Computed values

Task: estimate the r²SCAN result for (111) cleavage through a layer of substitutional Y on Al sites in Al (Fm$\bar{3}$m) (Y areal density 3.63 nm⁻², i.e. 1 per 4 in-plane primitive cells, uncharged cell, interlayer spacing 2.30 Å at the cut).
Answer: rigid separation energy (at a rigid opening of 2.2 Å) 1.621 J/m² and rigid separation energy (rigidly separated, far apart) 1.826 J/m²